First-principles data

Au6In2Sn (C2/m), neutral Au vacancy (next to 5 Au, 4 In and 1 Sn), 27-atom cell, from the pure elements | r²SCAN (remark: doubtful: it includes the strain energy of another functional's geometry) | formation energy: 0.09 eV
monoclinic TiVSi4 (No. 12), v_V^{0} defect, supercell size: 36 atoms, reference: pure elements | r2SCAN+D3(BJ) | formation energy: 1.72 eV
tetragonal La2CuMn3Ge4 (No. 115), Ge_Mn^{0} defect (site 3 of 3), supercell size: 30 atoms, reference: pure elements | GGA-PBEsol | formation energy: 0.13 eV
Hf3TiC2N2 (P4/mmm), neutral N-on-C antisite (next to 6 Hf), 32-atom cell, from the pure elements | TM (remark: doubtful: it includes the strain energy of another functional's geometry) | formation energy: -1.66 eV
rhombohedral Hf2Ta2WC5 (No. 166), V_C^{0} defect (next to 3 Ta and 3 W), supercell size: 40 atoms, reference: pure elements | r2SCAN+SOC (remark: doubtful: it includes the strain energy of another functional's geometry) | formation energy: -0.44 eV
triclinic Ta5Cu4Ge4 (No. 2), Ta_Cu^{0} defect, supercell size: 26 atoms, reference: pure elements | GGA-PBEsol (remark: doubtful: it relaxed to a cell whose proportions differ from the given one's by over 8%) | formation energy: 1.49 eV
trigonal Pt2NiCuAl6 (No. 156), V_Al^{0} defect (next to 3 Cu and 3 Pt), supercell size: 30 atoms, reference: pure elements | HSE (remark: doubtful: it includes the strain energy of another functional's geometry) | formation energy: 1.83 eV
trigonal HfPtS4 (No. 164), V_Pt^{0} defect, supercell size: 24 atoms, reference: pure elements | r²SCAN (remark: doubtful: it includes the strain energy of another functional's geometry) | formation energy: 4.06 eV